Calculated properties

Q: What does PET-MAD-S 1.6 (machine-learned potential) give for trigonal CdZn2S3 (cadmium zinc sulfide) (P3m1) (+2.4% biaxial strain in the (0001) plane)?
A: The energy relative to the unstrained structure is 8.896 meV atom⁻¹ and the average of the two in-plane principal stresses (tension taken as positive) is 2.732 GPa.

Q: What does PBE give for monoclinic SnGe2Se3 (Cm) (+1.6% biaxial strain in the (001) plane)?
A: The energy relative to the unstrained structure is 2.414 meV atom⁻¹ and the average of the two in-plane principal stresses (tension taken as positive) is 0.963 GPa.

Q: What does revPBE give for monoclinic YScGaN3 (yttrium scandium gallium nitride) (Cm) (+4.5% biaxial strain in the (001) plane)?
A: The computed lowest direct bandgap is 0.871 eV.

Task: estimate the WC result for Cd2MgS3 (P3m1) (+1.2% biaxial strain in the (0001) plane).
Answer: hole conductivity effective mass (directional harmonic mean) 0.392 m_0

Task: estimate the LDA result for trigonal ScAlAs2 (scandium aluminum arsenide) (P3m1).
Answer: heat of formation -0.62 eV per atom

Task: estimate the PBE result for Ru3NiSi8 (R-3m) (on the lattice of Co3NiSi8).
Answer: near-Fermi-level density of states (DOS, window half-width ≈ 0.4 eV) 0.420 states/eV per atom

Task: estimate the MACE-MPA-0 (machine-learned potential) result for cubic BaSrTi2O6 (barium strontium titanium oxide) (Fm-3m) (+1% biaxial strain in the (001) plane).
Answer: energy relative to the unstrained structure 2.510 meV atom⁻¹ and average of the two in-plane principal stresses (tension taken as positive) 3.105 GPa

Task: estimate the PBEsol result for V3MoNi8 (C2/m) (+2.4% shear strain between [001] and [010]).
Answer: near-Fermi-level density of states (DOS, window half-width ≈ 0.4 eV) 0.805 states/eV per atom, energy relative to the unstrained structure 2.943 meV atom⁻¹ and τ_shear 3.518 GPa